Q: What does HSE06+BSE give for stillwellite-type BO5PPb?
A: The binding energy of the lowest zero-momentum exciton is 0.794 eV, the spectral position of the lowest-energy bright exciton is 5.448 eV and the 589 nm refractive index with excitonic contributions included is 1.960.

Q: What does SCAN+rVV10 give for Se substituting for Br in YHBrI in P63mc (1 in 8) (remark: doubtful)?
A: The computed widest DOS gap near the Fermi level E_F is 3.122 eV.

Task: estimate the r²SCAN+SOC result for a neutral Mo vacancy (next to 2 Mo and 6 V) in V3Mo5 in Im-3m (32-atom cell, Mo-rich).
Answer: formation energy E_f 3.89 eV

Task: estimate the GGA-PBEsol result for As incorporated on the Si sublattice (site 2 of 3) in orthorhombic Ir3La2Si4Ti in C222 (on 1 of 12 sublattice sites).
Answer: D(E) averaged from about 0.4 eV below to about 0.4 eV above E_F 0.630 states/eV per atom